Computed values

Within mBEEF, Ag at the Cu position in stannite-type Cu₂CdSiTe₄ (on 1 of 8 sublattice sites) (remark: doubtful: it includes the strain energy of another functional's geometry) is found to have an energy of substitution of 0.0 eV. Within PET-MAD-S 1.6+D3(BJ) (machine-learned potential), Se at the S position in CdI2-type silicon(IV) sulfide [P3̄m1, No. 164] (on 1 of 36 sublattice sites) is found to have an energy of substitution of 0.6 eV. In at the Al position (site 2 of 3) in MoAl₅ [P6₃22, No. 182] (on 1 of 30 sublattice sites) was studied in PBEsol, where its energy of substitution equals 1.0 eV. Within PBEsol, Ti substituting for Ta (next to 2 Ir and 6 W) in Ta4W3Ir [Pmmm] (1 in 16) is found to have an energy of substitution of -0.2 eV. Within HSE06, Te at the Hf position in cubic trihafnium tetranitride (on 1 of 24 sublattice sites) (remark: doubtful: it includes the strain energy of another functional's geometry) is found to have an energy of substitution of 8.8 eV. C at the P position (site 2 of 2) in GaAl₆P₄As₃ [Imm2, No. 44] (on 1 of 8 sublattice sites) was studied in SevenNet-0 (machine-learned potential), where its energy of substitution equals 2.2 eV. Within PBEsol, Ir at the Ge position in thortveitite-type scandium digermanate [C2/m, No. 12] (on 1 of 6 sublattice sites) (remark: doubtful) is found to have an energy of substitution of 5.4 eV. Within PBEsol, Sb at the Ga position (site 1 of 2) in α′-digallium trisulfide [Cc, No. 9] (on 1 of 24 sublattice sites) is found to have an energy of substitution of 2.0 eV. In at the Sn position in AuCu₄Sn [F4̄3m, No. 216] (on 1 of 4 sublattice sites) was studied in r2SCAN-L (remark: doubtful: it includes the strain energy of another functional's geometry), where its energy of substitution equals -0.4 eV. Within mBEEF, N at the C position in Y₂CI₂ [R3̄m, No. 166] (on 1 of 7 sublattice sites) (remark: doubtful: it includes the strain energy of another functional's geometry) is found to have an energy of substitution of -2.0 eV. Within PET-OMat-S (machine-learned potential), Ga at the Cd position (next to 3 S and 1 Se) in Cd₂Zn₄S₅Se [Pm, No. 6] (on 1 of 4 sublattice sites) is found to have an energy of substitution of 0.7 eV. Bi substituting for Sb (next to 1 Al and 3 In) in InAlPSb [P3m1] (1 in 18) was studied in optB88-vdW (remark: doubtful: it includes the strain energy of another functional's geometry), where its energy of substitution equals 0.5 eV. Within HSE06, C at the N position in LaPdGeN [P4/nmm, No. 129] (on 1 of 8 sublattice sites) (remark: doubtful: it includes the strain energy of another functional's geometry) is found to have an energy of substitution of 2.0 eV. Cl at the Br position in a sheet of CaOBr (on 1 of 8 sublattice sites) was studied in SG4 (remark: doubtful: it includes the strain energy of another functional's geometry), where its energy of substitution equals -0.4 eV. Within PBEsol, In at the Cd position (site 2 of 6) in ordered Cd₀.₇₅Zn₀.₂₅S₀.₇₅Te₀.₂₅ [P1, No. 1] (on 1 of 12 sublattice sites) is found to have an energy of substitution of 0.9 eV. Sb at the As position in In₆N₂P₃As [Cm, No. 8] (on 1 of 4 sublattice sites) was studied in HSE06 (remark: doubtful: it includes the strain energy of another functional's geometry), where its energy of substitution equals 0.5 eV. Within r2SCAN, Zr at the La position (site 1 of 2) in CaLa₅S₈ [I4̄, No. 82] (on 1 of 10 sublattice sites) is found to have an energy of substitution of 2.3 eV. Within PBEsol, Sb at the Se position (site 1 of 4) in Zn₃In₂Se₆ [R3, No. 146] (on 1 of 18 sublattice sites) is found to have an energy of substitution of 2.1 eV. Zr at the W position in TaWMo₃ [I4mm, No. 107] (on 1 of 5 sublattice sites) was studied in r2SCAN+SOC, where its energy of substitution equals 0.1 eV. Ir at the Zr position in barium zirconium oxide (BaZrO₃) [I4/mcm, No. 140] (on 1 of 6 sublattice sites) was studied in r2SCAN+rVV10 (remark: doubtful: it includes the strain energy of another functional's geometry), where its energy of substitution equals 8.9 eV. Nb at the Al position in alpha-silver aluminium oxide (on 1 of 13 sublattice sites) was studied in PBEsol, where its energy of substitution equals 3.2 eV. Ni at the Co position (next to 4 Al, 4 Co and 4 W) in TiWCo₃Al₃ [P4̄m2, No. 115] (on 1 of 12 sublattice sites) was studied in PBEsol (remark: doubtful), where its energy of substitution equals -0.2 eV. Co at the Cu position in IrCu₂ [P3̄m1, No. 164] (on 1 of 18 sublattice sites) was studied in SevenNet-0 (machine-learned potential), where its energy of substitution equals 0.4 eV. F at the O position (next to 1 Fe) in K₂NaFeO₃ [Cmme, No. 67] (on 1 of 12 sublattice sites) was studied in PBEsol, where its energy of substitution equals -1.0 eV. Within PET-MAD-S 1.6+D3(BJ) (machine-learned potential), Se at the Te position (next to 3 Sb) in BiSb₃Te₃ [C2/m, No. 12] (on 1 of 18 sublattice sites) is found to have an energy of substitution of -0.1 eV. Within r2SCAN, Hf at the Bi position in lithium bismuthate (LiBiO₃) [R3c, No. 161] (on 1 of 8 sublattice sites) is found to have an energy of substitution of -6.7 eV. In at the Al position in lanthanum aluminum germanide (LaAlGe) [P6₃/mmc, No. 194] (on 1 of 12 sublattice sites) was studied in r2SCAN, where its energy of substitution equals 0.3 eV. Zr at the Hf position (site 3 of 4) in ordered HfTa₀.₂₅Nb₀.₇₅N₂ [Pm, No. 6] (on 1 of 8 sublattice sites) was studied in SG4 (remark: doubtful: it includes the strain energy of another functional's geometry), where its energy of substitution equals 0.1 eV. Within r2SCAN+rVV10, Ti at the Sc position (site 2 of 5) in YSc₅InN₇ [R3m, No. 160] (on 1 of 15 sublattice sites) (remark: doubtful: it includes the strain energy of another functional's geometry) is found to have an energy of substitution of 0.6 eV. Ga at the Si position (5-fold site) in ordered CaPd₂Sn₀.₅Si₁.₅ [P4̄m2, No. 115] (on 1 of 12 sublattice sites) was studied in PBEsol, where its energy of substitution equals 0.3 eV. Bi at the W position (15-fold site) in pentatungsten trisilicide (W₅Si₃) [C2/c, No. 15] (on 1 of 20 sublattice sites) was studied in WC (remark: doubtful: it includes the strain energy of another functional's geometry), where its energy of substitution equals 4.6 eV. Pb substituting for Bi in Pd2BiO4 [P-1] (1 in 4) was studied in PBEsol, where its energy of substitution equals 0.2 eV.